Simulation summary

| Crystal | Space group | Case | Functional | Remark | E_form [eV] |
|---|---|---|---|---|---|
| IrSrTa | P4/nmm, no. 129 | neutral Sr_Ta defect, 24 atoms per supercell, pure elements as reference | PBEsol | - | 1.94 |
| Al₇Cu₂LaY₂ | C2/m, no. 12 | neutral Cuᵢ defect, 36 atoms per supercell, pure elements as reference | PBEsol | - | 2.24 |
| CuInSn₂ | P4/mmm, no. 123 | neutral Sn_Cu defect, 32 atoms per supercell, pure elements as reference | r2SCAN+D3(BJ) | - | 0.99 |
| BiOSc₂ | P4/nmm, no. 129 | neutral V_Sc defect (10-fold site), 32 atoms per supercell, pure elements as reference | r2SCAN+D3(BJ)-ATM | - | 1.26 |
| AlAs₇Ga₂In₄ | Cm, no. 8 | neutral Gaᵢ defect, 42 atoms per supercell, pure elements as reference | r2SCAN+D3(BJ) | doubtful: it includes the strain energy of another functional's geometry | 2.53 |
| Mg2Zr4CN | P-3m1 | neutral N-on-C antisite, 32-atom cell, from the pure elements | PET-OMAD-S (machine-learned potential) | - | -2.11 |
| Cd₂HgSeTe₂ | C2, no. 5 | neutral Hg_Te defect, 24 atoms per supercell, pure elements as reference | r²SCAN | - | 1.52 |
| Zr2RuPd | P4/mmm | neutral Ru vacancy, 32-atom cell, from the pure elements | r²SCAN | - | 1.82 |
| SrNi2Si | Pmmn | neutral Si-on-Ni antisite, 32-atom cell, from the pure elements | HSE06 | doubtful: it includes the strain energy of another functional's geometry | 0.26 |
| CdZn2S3 | R3m | neutral S interstitial, 24-atom cell, from the pure elements | r2SCAN+D3(BJ)-ATM | - | 1.76 |
| TaNb2MoS8 | Pmm2 | neutral S vacancy (site 1 of 4), 24-atom cell, from the pure elements | LDA | doubtful: it includes the strain energy of another functional's geometry | 3.69 |
| TiAl7 | P2/m | neutral Al-on-Ti antisite, 32-atom cell, Ti-rich | MACE-MPA-0 (machine-learned potential) | - | 0.69 |
| Co₅Se₈ | I-4m2, no. 119 | neutral Hᵢ defect, 26-atom host supercell, Se-rich regime | r²SCAN | - | 0.10 |
| AgIn₄Ni | P4/mmm, no. 123 | neutral Ni_Ag defect, 24 atoms per supercell, pure elements as reference | PET-OMat-S (machine-learned potential) | - | -0.08 |
| NScZnZr₂ | P4/mmm, no. 123 | neutral V_Zr defect, 30 atoms per supercell, pure elements as reference | HSE06 | doubtful: it includes the strain energy of another functional's geometry | 2.32 |
| ordered Cd₀.₆Hg₀.₄S₀.₈Te₀.₂ | Imm2, no. 44 | neutral V_Hg defect (next to 4 S), 30 atoms per supercell, pure elements as reference | r2SCAN+D3(BJ) | - | 2.77 |
| Sn₂SrTe₃ | Pmc2₁, no. 26 | neutral V_Sn defect (6-fold site), 24 atoms per supercell, pure elements as reference | HSE06 | doubtful: it includes the strain energy of another functional's geometry | 0.99 |
| NbCo4Ag | F-43m | neutral Nb-on-Ag antisite, 24-atom cell, from the pure elements | PET-OMat-S (machine-learned potential) | - | -0.85 |
| CrO₅PZn | P-1, no. 2 | neutral Liᵢ defect, 32 atoms per supercell, pure elements as reference | MS-B86bl | doubtful: it includes the strain energy of another functional's geometry | -0.75 |
| Fe₂K₆O₅ | Cm, no. 8 | neutral V_K defect (4-fold site), 26 atoms per supercell, pure elements as reference | PBEsol | doubtful: a label or description may not fit the structure that was computed | 0.65 |
| ordered Hf₀.₂₅Zr₀.₇₅S₁.₅Se₀.₅ | P1, no. 1 | neutral Liᵢ defect, 24 atoms per supercell, pure elements as reference | vdW-DF3-opt2 | doubtful: it includes the strain energy of another functional's geometry | -1.89 |
| Hf₂S₂Se₄Ta | P3m1, no. 156 | neutral V_Ta defect, 36 atoms per supercell, pure elements as reference | HSE06+D3(BJ) | doubtful: it includes the strain energy of another functional's geometry | 3.44 |
| Mo₂Ta₃ | P4/mmm, no. 123 | neutral V_Mo defect (site 1 of 2), 40-atom host supercell, Ta-rich regime | r²SCAN | - | 3.00 |
| Ag₃MnO₈P₂ | P-1, no. 2 | neutral Mn_P defect, 42 atoms per supercell, pure elements as reference | PBEsol | - | 3.29 |